DFT results

Q: What does HSE06-D3(BJ)//r2SCAN+rVV10 give for the reaction In* + 3 F* + 3 iPrOH(g) → In vacancy + In(OiPr)3(g) + 3 HF(g) at a top In atom (originally bonded to 6 F) on (01-12)-oriented InF3 surface (simulation cell with a 1.17 nm² cross-section parallel to the surface) (remark: r2SCAN+rVV10 missed its lab check on which materials etch)?
A: The overall reaction energy, normalised to the number of atoms removed is 5.60 eV.

Q: What does DD-r2SCAN give for the complex formed by a Ti-on-Si substitution and a N vacancy (Ti_Si–V_N) in beta-silicon nitride (P63/m, No. 176) (N sublattice position coordinated by 3 Si atoms, mean separation 1.73 Å, total spin magnetization 0 μB (charge state +3), 1 μB (charge state +2), metastable state of the +2 defect) (remark: it has rearranged away from the named sites; one charge is never the lowest (negative U); such values missed their lab check)?
A: The vertical optical emission energy, conduction band to defect, charge +3 before capture is 4.57 eV, the vertical photoionization energy for electron emission from charge state +2 is 6.03 eV, the Eem for hole capture at q = +2 (vertical, if radiative) is 0.92 eV and the vertical optical transition energy for hole ionization at q = +3 is 2.38 eV.

Q: What does HSE06 on r2SCAN geometries give for an In atom (with a share of the trapped electrons; neighbours O at 2.06, 2.14 and 2.21 Å; nearest metal In at 2.94 Å; 1.52 Å from the defect) at an O vacancy with one H 2.8 Å away (charge -1; as H on metal; the missing O was bonded to 3 In; the metals nearest to the vacant site are In at 1.5 Å, In at 1.9 Å, In at 2.3 Å, In at 2.8 Å and In at 3.4 Å) in amorphous In-Zn oxide (In:Zn = 5:1) (remark: such values missed their lab check, which had only other elements; a learned potential made the glass; metals trap two of the electrons, and in HSE06 such forms are almost never as stable as charge +1; the sign means little, as η is near 1)?
A: The quadrupole coupling constant C_Q of ¹¹⁵In is -237 MHz and the asymmetry ηQ of the quadrupole coupling tensor is 0.92.

Task: estimate the HSE06 result for N occupying the oxygen site in amorphous 1:1:2 In-Ga-Zn oxide (O position, pre-defect bond distances (Å): 1.98 (Zn), 2.11 (In), 2.13 (Zn), 2.21 (In)) (remark: a learned potential made the glass; not checked against measurements, and a related check on crystals missed; one site in one model).
Answer: O-vacancy filling reaction energy vs. ½N2 (q_empty = +2, q_filled = -1, EF at CBM, favorable below zero) -0.21 eV

Task: estimate the r2SCAN ΔSCF on r2SCAN+rVV10 geometries result for a surface Ge atom (bonded to Si and 3 Ge, and to W of the adsorbate; 1.7 Å below the adsorbate-free surface's top heavy atom) beside reacted WF6 (split into F5W (on Ge and Si) and F (on Si)) on uncovered (100) face of Si0.5Ge0.5, reconstructed into asymmetric dimers with primitive (2×2) periodicity (surface concentration Γ = 0.82 nm⁻²) (remark: its lab check passed, but had no case like this; one random arrangement of the alloy; a 3p hole stands in for the 3d one; other products may be lower; less sure, as electrons probably drifted into a level that the hole pulls down).
Answer: Ge 3d5/2 BE (vs. E_vac of the adsorbate-free surface, one-point calibration to experiment) 34.06 eV, Ge 3d5/2 chemical shift referenced to the substrate's own Ge 3d5/2 line 0.15 eV and ΔBE_final(Ge 3d5/2) vs. substrate peak -0.02 eV

Task: estimate the HSE06 on r2SCAN+rVV10 geometries result for wurtzite Al0.67Sc0.33N co-doped with Hf on 8.33% of cation sites and C on 8.33% of anion sites (0 GPa, one Al28Sc16Hf4C4N44 quasirandom supercell, lowest of the unconstrained ferroelectric switching paths found, 48 formula units).
Answer: calculated band gap (at the transition state) 2.43 eV

Q: What does PBEsol give for an S atom replacing Mo at the coincident-lattice interface between tetragonal MoSi2(110) and the (0001) face of Ru (interfacial solute density of one atom per 1.24 nm², 7:19 surface cells in coincidence at 4.2°, ruthenium layer strained by 1.6% and 1.3%) (remark: the same calculation in r2SCAN missed its lab check; an idealized interface, with no sites tried inside the Ru; the conductor would break within itself first)?
A: The Δ(2γ_int) per solute atom in the Rice-Wang model, solute on the MoSi2 fracture surface (negative = embrittling) is -3.02 eV.

Q: What does PBEsol on r2SCAN geometries give for a single interstitial W atom in a-Ta3N5 (ensemble mean over amorphous models, lowest-energy site in each) (remark: not checked against measurements; a learned potential made the glass; charge or spin leaves the guest in some cells; an electronic state is unsure; this method may prefer other sites; a charge between them is left out, as it didn't stay on the guest)?
A: The (6+/4+) level relative to the valence band maximum is 1.01 eV.

Task: estimate the ωB97M-V//ωB97X-D3(BJ) result for the gas-phase dissociation SiMe(NMe2)2⁺ → SiMe(NMe2) + NMe2⁺ (rearranged) (remark: not checked against measurements).
Answer: dissociation energy (T = 0 K) 2.85 eV

Q: What does r2SCAN+rVV10 give for layered hexagonal (held flat) AlN with Mg on 25% of the cation sites and V on 12.5% of the cation sites (stress-free, one quasi-random Al30Mg12V6N48 cell)?
A: The average Bader charge of Al is 2.52 e, the average Bader charge of V is 2.01 e, the average Bader charge of Mg is 1.71 e and the average Bader charge of N is -2.25 e.

Q: What does PBEsol ΔSCF on r2SCAN+rVV10 geometries give for a C atom (bonded to 3 H and C; 3.8 Å above the adsorbate-free surface's top heavy atom) of intact adsorbed AlEt3 on bare Co(0001) (coverage 1.19 per nm²) (remark: not checked against measurements; partly dissociated, with a bond stretched by over 18%; at best metastable, as a reacted form is lower; the hole is probably overscreened in this small cell)?
A: The core-level C 1s binding-energy shift (relative to C bonded to 3 H and C in gaseous AlEt3, after adding the adsorbate-free surface's work function) is -0.86 eV.

Q: What does HSE06 on r2SCAN geometries give for a Ga atom (bonded to 4 O; 3.43 Å from the defect) at an O vacancy holding one H (charge -1; as H on metal; the missing O was bonded to 2 Ga and 1 Zn; nearest metals Ga at 1.6 Å, Ga at 1.6 Å, Zn at 2.3 Å, Ga at 2.9 Å and Ga at 3.1 Å) in amorphous gallium zinc oxide with an atomic Ga:Zn ratio of 5:1 (remark: such values missed their lab check; a learned potential made the glass; metals trap two of the electrons; the sign means little, as η is near 1)?
A: The nuclear quadrupole coupling constant C_Q of ⁷¹Ga is 12.3 MHz.

Task: estimate the r2SCAN+rVV10 result for co-substituted antipolar Pbca-Hf0.5Zr0.5O2 with Sc at a cation fraction of 3.12% and F at an anion fraction of 1.56% (fully relaxed Zr16Hf15ScO63F supercell, one special quasi-random structure) (remark: not checked against measurements).
Answer: E − E_Pca2_1 -15.5 meV per formula unit

Q: What does r²SCAN give for an Ag-on-Al substitution (Ag_Al) in α-aluminum fluoride (R-3c, No. 167) (remark: this charge state isn't settled)?
A: The minimum Ag–F interatomic distance in charge state +2 is 1.93 Å, the distance of the Ag atom from the lattice site, charge +2 is 0.01 Å, the minimum Ag–F interatomic distance in charge state -1 is 2.04 Å, the distance of the Ag atom from the lattice site, charge -1 is 0.01 Å, the minimum Ag–F interatomic distance in charge state -2 is 2.25 Å and the distance of the Ag atom from the lattice site, charge -2 is 0.02 Å.

Q: What does TASK on r2SCAN+rVV10 geometries give for a short-circuited TiN(111)/Al0.67Sc0.33N(0001)/TiN(111) capacitor with a wurtzite film and Ti-terminated electrodes (8 cation layers, zigzag-chain ordered alloy, rock-salt TiN lattice-matched to the film, abrupt monodomain, interfacial electrode metal plane at the top interface substituted by Ta, polarization directed toward the top interface) (remark: not checked against measurements; the electrode is strained by up to 5.6%)?
A: The out-of-plane internal field E_int in the film (positive if parallel to the polarization) is 5.5 MV/cm.

Task: estimate the HSE06 result for substitutional S (S_C) in cubic carbon (Fd-3m, No. 227) (charge +1, spin 1/2, about C3v symmetry, nucleus: C with 4 C at 1.54 to 1.56 Å, 2.83 Å from the atom with the most spin, mean of 3 alike).
Answer: carbon-13 contact hyperfine coupling 12.1 MHz, ¹³C anisotropic hyperfine parameter b (A∥ = a + 2b) 0.92 MHz, spin-up minus spin-down electron count in the atom's Voronoi cell 0.006 electrons and site-projected net spin of s character (PAW sphere) 0.001 electrons

Task: estimate the PBEsol result for Ru at the fcc Rh Σ9 (221)[1-10] symmetric tilt GB (Γ = 1/0.87 atoms/nm²) (remark: the same calculation in r2SCAN missed its lab check).
Answer: min E_seg vs. substitutional solute in bulk Rh (E_seg < 0: segregation favored) -0.05 eV

Q: What does DD-r2SCAN give for the complex formed by a Ge-on-Y substitution and an O vacancy (Ge_Y–V_O) in cubic yttrium oxide (Ia-3, No. 206) (global-minimum configuration found for each charge state) (remark: its two charges lie on unlike sites or axes; not checked against measurements)?
A: The (3+/+) level relative to the valence band maximum is 3.44 eV, the pressure coefficient of the energy separation from the VBM up to the (+3/+1) level is 2 meV/GPa and the pressure dependence of the (+3/+1) level depth below EC, d(EC − ET)/dP is 27 meV/GPa.

Task: estimate the TASK on r2SCAN geometries result for cubic BN (F-43m) doped with Si on 6.25% of the B sites (5.3×10²¹ cm⁻³) (periodically doped with neutral impurities, r2SCAN cell parameters from before doping, excluding SOC) (remark: not checked against measurements).
Answer: calculated energy gap of the pure host crystal 5.445 eV

Task: estimate the rev-vdW-DF2 result for an ordered monolayer of the carboxylic acid C7H5F9O2 (R-COOH → RCOO* + ½ H2, R = 1H,1H,2H,2H-perfluorohexyl) on bare NiAl(110) (2.89 molecules per nm², 1 per cell) (remark: this kind of calculation missed its lab check; such tilts were far too large).
Answer: cant angle of the chains from the surface normal 53 deg

Q: What does PBEsol give for the band of the bend of OH bonded to two Zr (the 2nd highest in wavenumber of 3 such; 4 modes per cell) at the reacting site before the step O-H* + HfCl4 → O-HfCl3* + HCl on hydroxylated (001)-oriented monoclinic ZrO2 surface with 7.5 × 10¹⁴ bridging OH/cm² (cell covering 1.1 square nanometres) (remark: such values missed their lab check in r2SCAN+rVV10)?
A: The intensity-weighted average harmonic wavenumber is 648 cm-1.

Q: What does r2SCAN-D4//ωB97X-D3(BJ) give for the pre-reactive complex for gas-phase ligand exchange between ZrHF3 and BH3 to form ZrH2F2 and BH2F (spin-zero state) (remark: not checked against measurements)?
A: The H_rel (298 K, separated reactants as zero) is -218.8 kJ mol⁻¹.

Task: estimate the harmonic transition-state theory on r2SCAN+rVV10//rev-vdW-DF2 result for SiBrI3* ⟶ SiI3* + Br* on the Si-terminated ZrSi2(021) surface (c < a < b) (remark: the same calculation in rev-vdW-DF2 missed its lab check on barriers; an adsorbed state has a lower form, perhaps behind a barrier; the surface itself rearranges; only an estimate, as no saddle converged).
Answer: log10 k_fwd (s⁻¹) at 200 °C 10.1, log10 k_fwd (s⁻¹) at 300 °C 10.3 and log10 k_fwd (s⁻¹) at 400 °C 10.5

Task: estimate the rev-vdW-DF2 result for the reaction NiCp(NO)* → Ni(NO)* + (Cp)* on Si-terminated NiSi2(111) precovered with 5.2 I per nm² (1.15 nm² of surface per periodic cell).
Answer: Ni-C bond length in the transition state (breaking bond) 2.92 Å, abs(ν_imag) at the TS, rigid slab 96 cm-1, net charge on the adsorbate at the saddle point (Bader partitioning) -1.10 e and ZPE(TS) − ZPE(reactant state) -0.02 eV